DFT results

Q: What does r²SCAN+U give for Ba<sub>2</sub>CoFe<sub>2</sub>O<sub>7</sub> (P-42<sub>1</sub>m)?
A: The formation energy is -2.02 eV per atom.

Q: What does DFT-PBEsol give for MnO<sub>3</sub>Te (Pnma)?
A: The formation energy is -1.15 eV per atom.

Q: What does PBE+D3 give for P2O2F4 (Cm)?
A: The formation energy is -2.24 eV per atom.

Q: What does DFT-PBEsol give for AlF<sub>4</sub>Tl (C2/c)?
A: The formation energy is -2.97 eV per atom.

When PdTe2 (P-3m1) is measured, the formation enthalpy is -75.75 kJ/mol (298.15 K, solution calorimetry).
Q: What does DFT-r2SCAN give for 1T-PdTe<sub>2</sub>?
A: The formation energy is -0.33 eV per atom.

Task: estimate the DFT-r2SCAN result for BiMg<sub>2</sub>Rh<sub>4</sub>Y (P4/mmm).
Answer: formation energy -0.58 eV per atom

Task: estimate the DFT-PBE result for Cs<sub>2</sub>PbSe<sub>2</sub> (C2/m).
Answer: formation energy -0.91 eV per atom

Task: estimate the DFT-r2SCAN result for Bi<sub>2</sub>CaS<sub>4</sub> (R-3m).
Answer: formation energy -0.98 eV per atom

Q: What does r²SCAN+rVV10 give for ClCr (C2/m)?
A: The formation energy is -0.84 eV per atom.

In experiments on LaMnNi4 (P6/mmm), the formation enthalpy is -0.231 eV/atom (298 K, aluminum solution calorimetry).
Task: estimate the DFT-r2SCAN result for LaMnNi<sub>4</sub> (P6<sub>2</sub>22).
Answer: formation energy -0.24 eV per atom

Task: estimate the DFT-r2SCAN result for CoLa<sub>2</sub>N (P-3m1).
Answer: formation energy -0.72 eV per atom

Task: estimate the r²SCAN+U result for La2MnGeO6 (Fm-3m).
Answer: formation energy -2.89 eV per atom